Calculated properties

Calculations on TiWGe2Si2 in C2, No. 5 with GGA-PBEsol yield an intrinsic resistivity at 300 K of 42 uOhm cm.

Calculations on LaAuSO2 in P21 with HSE06 hybrid DFT yield a unit-cell edge length a of 4.047 Å, a unit cell dimension b of 6.845 Å, a c of 7.530 Å, a theoretical density of 6.494 g cm⁻³, an average nearest-neighbor distance ⟨dNN⟩ of 2.133 Å and a conventional unit cell angle β of 101.3 °.

Calculations on Ba2H3Br in P-3m1, No. 164 with HISS yield a theoretical band gap of 3.5 eV.

Calculations on NiCuIn4 in P4/mmm with r²SCAN+rVV10 yield a formation energy from the elements of -0.1 eV atom⁻¹.